- Ca₇N₉V₃ [P2₁/m]: DFT-HSE06 calculated least direct gap 1.23 eV
- (001) Ga₉Ru₅Y₂ surface [I4/mmm]: RPA, on RPBE's structures adsorption energy of CO in the RPA -2.42 eV
- Ga₂GeTe [I-42d], neutral vacant gallium site, Ga-rich chemical potentials: r2SCAN+rVV10 formation energy 2.14 eV
- (101) β-strontium hafnium sulfide surface: DFT-r2SCAN surface energy 0.69 J/m2
- Na2UTe2O10 [C2/m]: r2SCAN+rVV10 shear modulus 39 GPa, Young's modulus 96 GPa
- (0001) Bi₃CuLa₅ surface [P6₃/mcm]: r2SCAN+rVV10 surface energy 0.94 J/m2
- (0001) InSb₂Se₃ surface [P-3m1]: r2SCAN+rVV10 ionization energy 5.35 eV
- (100) AlCdSbTe surface [Pmn2₁], slab: large: the study of adsorption in HSE06+D4 (starting from r2SCAN+rVV10's structures) adsorption energy of H by HSE06+D4 0.37 eV
- Mg₂Pd₅Y [I4/mmm]: DFT-r2SCAN volume 16.4 Å³/atom
- (31-1) N₂Ti₅ surface [C2/c]: DFT-PBEsol surface energy 2.59 J/m2
- HfO₂ (hafnia) [P4₂/nmc], (101) face: DFT-r2SCAN surface energy 1.31 J/m2
- (001) AgTbTe₂ surface [P-42₁m]: band alignment (HSE06, as a correction to r2SCAN+rVV10) (remark: 4f levels left out) limiting barrier from GaAs by HSE06 -0.05 eV, barrier for holes from GaAs by HSE06 at the most stable face -0.05 eV, barrier for electrons from GaAs by HSE06 at the most stable face 0.09 eV
- Pt₂Sb₂SnTe [P2₁]: DFT-r2SCAN net magnetic moment 0.00 μB/atom
- DyGaO3 [Pnma]: DFT-r2SCAN (remark: 4f moments left out) net magnetic moment 0.00 μB/atom
- (2-1-11) Ag₂Pd₇ surface [P-31m]: RPBE surface energy 0.97 J/m2
- Ti2GaGe2Si [Pmma], no spin: DFT-r2SCAN volume 15.4 Å³/atom
- ordered Mg₀.₂Cd₀.₈Te [I-4]: the study of doping limits (r2SCAN+rVV10, against HSE06's band edges) p-type doping limit above the valence-band top 0.00 eV, n-type doping limit below the conduction-band bottom -0.09 eV, higher doping limit 0.00 eV
- (11-21) CrSi2-type tantalum digermanide surface: DFT-r2SCAN surface energy 1.47 J/m2
- AcAlO₃ [Pm-3m]: DFT-HSE06 least vertical distance from the electrons' band to the next, near its edge, in HSE06, up to 5 eV 0.00 eV
- (001) AlFe₃Mn₄ surface [Cm]: DFT-r2SCAN surface energy 2.23 J/m2
- (11-20) AlCNSi surface [P3m1]: band alignment in G0W0 (on r2SCAN's bands) ionisation energy by G0W0 6.78 eV, electron affinity by G0W0 1.86 eV
- two-layer pseudowollastonite (calcium metasilicate): DFT-r2SCAN net magnetic moment 0.00 μB/atom
- CuK₂S₄Ta [Fddd]: DFT-r2SCAN net magnetic moment 0.00 μB/atom
- BaBi₂Pd₂ [P2₁/m]: r2SCAN+rVV10 density 9.78 g/cm³, energy above competing phases -54 meV/atom, cohesive energy 3.93 eV/atom, states at Fermi level 0.48 per eV per atom
- ordered Mg₀.₂₅Cd₀.₇₅Se [P-43m]: r2SCAN+rVV10 volume 27.8 Å³/atom
- KV3O7 [Pmmn]: r2SCAN+U formation energy -2.43 eV/atom
- Ag₃LiMn₂O₆ [C2/m]: r2SCAN+U density 6.53 g/cm³, energy above competing phases -68 meV/atom
- ZnP4O11 [P-1]: DFT-HSE06 calculated band gap 6.90 eV
- rocksalt strontia [Fm-3m]: an optimally tuned hybrid (PBE-based) tuned share of exact exchange at short range 26.5 %, spread of the Wannier function that it's tuned on 1.36 Å²
- Y₂Se₃ (yttrium sesquiselenide) [R-3m]: r2SCAN+D4 volume 28.7 Å³/atom
- (100) C₄Ta₃Zr surface [I4/mmm]: DFT-r2SCAN adsorption energy of H by r2SCAN 0.01 eV, adsorption energy of N by r2SCAN -0.09 eV, adsorption energy of H less that of N by r2SCAN 0.093 eV
- Y2Ir2Ga [C2/c]: DFT-r2SCAN formation energy -0.94 eV/atom